Calculated properties

Formula & Space group & Case & Functional & Remark & Result \\
\hline
amorphous In-Zn oxide (In:Zn = 1:2) & - & Zn atom (neighbours O at 1.95, 1.97 and 2.04 Å; H at 1.71 Å; nearest metal Zn at 2.89 Å; 1.71 Å from the defect) at an O vacancy holding one H (charge -1; as H on metal; the missing O was bonded to 2 In and 2 Zn; nearest metals Zn at 1.9 Å, In at 2.1 Å, In at 2.3 Å, Zn at 2.7 Å and Zn at 3.2 Å) & LAK on r2SCAN geometries & such values missed their lab check; a learned potential made the glass; it may ionize in a larger cell; metals trap two of the electrons, and in HSE06 such forms are almost never as stable as charge +1 & ⁶⁷Zn quadrupole coupling constant (C_Q) 23.7 MHz; η$_{Q}$ 0.60 \\
uncovered (111) face of copper & - & C atom (bonded to 3 H and C; one of 2 alike) of intact adsorbed ZnEt2, areal coverage of 0.67 per square nanometer & RPBE ΔSCF on r2SCAN+rVV10 geometries & its lab check passed, but had no case like this; at best metastable, as a reacted form is lower & C 1s BE (vs. E$_{F}$, one-point calibration to experiment) 284.15 eV \\
Sb atom migration along the coincidence-matched Rh(111)/TiN(111) heterointerface with Ti-terminated TiN & - & 16:13 coincidence cell, rotation angle 13.9°, TiN strained by -0.4% and -0.4% & r²SCAN & this method missed its lab check; an idealized interface & segregation energy from the Rh lattice interior, most stable bulk site as reference (negative = stable segregation) -0.22 eV \\
m-HfO$_{2}$ & - & $\mathrm{C_{O}}$-$\mathrm{Sn_{Hf}}$ complex, O site surrounded by 4 Hf atoms averaging 2.20 Å away, m$_{tot}$(q = -1) = 1 μB, m$_{tot}$(q = -2) = 0 μB & HSE & one charge is never the lowest (negative U); such values missed their lab check & Franck–Condon shift d$_{FC}$ in charge state -1, from the geometry of charge state -2 0.97 eV; mean number of phonons emitted (Huang–Rhys factor) on relaxing in charge state -1 from the charge -2 geometry 26; ħω_eff, charge state q = -1, along the -1/-2 configuration coordinate 31 meV; Franck–Condon shift d$_{FC}$ in charge state -2, from the geometry of charge state -1 0.99 eV; mean number of phonons emitted (Huang–Rhys factor) on relaxing in charge state -2 from the charge -1 geometry 25; ħω_eff, charge state q = -2, along the -1/-2 configuration coordinate 32 meV \\
reconstructed β-Si$_{3}$N$_{4}$(0001) surface, free of adsorbates & - & one impact of a neutral 25 eV H atom, along the normal, targeting a point 0.1 Å from the highest Si, on a line 0.10 Å from Si 0.6 Å below the top and 1.66 Å from N at the top, slab at 0 K, depths under the host's highest atom (negative = above) & r2SCAN molecular dynamics & the pseudopotentials make the closest collision's repulsion too low; one trajectory, not a mean & kinetic energy (KE) of the bombarding particle after 0.1 fs 25.05 eV; kinetic energy (KE) of the bombarding particle after 1 fs 25.10 eV; kinetic energy (KE) of the bombarding particle after 1.9 fs 25.18 eV; kinetic energy (KE) of the bombarding particle after 2.9 fs 23.01 eV; kinetic energy (KE) of the bombarding particle after 4 fs 0.62 eV; kinetic energy (KE) of the bombarding particle after 4.6 fs 10.12 eV \\
intermediate of the gas-phase oxidative addition Rh(EtCp)(CO) + CH4 → RhH(EtCp)(CH3)(CO) & - & singlet state, old and new bonds both present & PW6B95-D3(BJ)//ωB97X-D3(BJ) & not checked against measurements & relative enthalpy at 298 K (vs. separated reactants) -41.3 kJ mol⁻¹ \\
the transition state for diffusion of O into the Si-terminated Mo3Si(110) surface & - & the most weakly bound atom of an adsorbed layer of 10.3 O atoms/nm² (7 per cell), with the others left on the surface, between its most stable site on the surface and that up to 2.15 Å deep & rev-vdW-DF2 & - & frozen-host vibration frequency of the oxygen atom for the softer of its two modes transverse to the path 460 cm-1; ν$_{⊥}$(O) (higher of two modes perpendicular to the path, fixed host) 680 cm-1 \\
C & Fd-3m & Be on C's site next to Be on C's site, in its lowest form at each charge & HSE & - & relaxation volume ΔV$_{rel}$ of the 0 charge state 5.9 Å³; strain derivative of the formation energy in charge state 0 under tensile biaxial strain in the (001) plane -303 meV/%; strain derivative of the defect formation energy for uniaxial stress along [110] (tensile strain positive), charge state 0, minimum over defect orientations -230 meV/%; dE_f/dε for uniaxial stress ∥ [110] (ε > 0 in tension, q = 0, max. over orientations) -70 meV/% \\
the reaction RuCl2(CO)3* → RuCl(CO)3* + Cl* on Ru/Si-terminated CsCl-type RuSi(110) precovered with 4.1 I per nm² & - & 0.97 nm² cell & harmonic transition-state theory on r2SCAN+rVV10//rev-vdW-DF2 & the same calculation in rev-vdW-DF2 missed its lab check on clean surfaces' barriers; may be too fast, as any rise to the separated fragments isn't counted & log10(k$_{f}$/s⁻¹) at 200 °C 3.7; log10(k$_{f}$/s⁻¹) at 300 °C 5.3; log10(k$_{f}$/s⁻¹) at 400 °C 6.5 \\
F-covered GaN(10-10) at a coverage of 2.0 F atoms/nm², starting from the clean surface & - & reaction HF(g) → F(surface) + 1/2 H2(g), 0.99 nm² surface cell & HSE06//r2SCAN+rVV10 & not checked against measurements & mean differential reaction energy over the range from zero to this coverage -0.09 eV \\
sulfur substituted for aluminum at the coincidence interface of IrAl(110) and oxygen-terminated alpha-quartz SiO$_{2}$(0001) & - & solute coverage 1 atom per 1.27 nm², 10:6 coincidence cell, 0° rotation, SiO$_{2}$ strained 1.4% and -0.6% & RPBE & not checked against measurements; an idealized interface, with no sites tried inside the SiO2; the partner has distorted; the solute relaxes over 1 Å off that site & minimum segregation energy over all sites, relative to a substitutional site in bulk IrAl (negative if bound) -2.58 eV \\
cleavage of one H atom from adsorbed CHCCC to form CCCC* and H* on the Sc/Si termination of ScSi(010) (axes chosen so that c < a < b) & - & - & harmonic transition-state theory on RPBE//rev-vdW-DF2 & - & log10(k$_{f}$/s⁻¹) at 200 °C -1.7; log10(k$_{f}$/s⁻¹) at 300 °C 0.8; log10(k$_{f}$/s⁻¹) at 400 °C 2.6; log10 of the reverse reaction rate per site in s⁻¹ at unit coverages and 300 °C 0.0 \\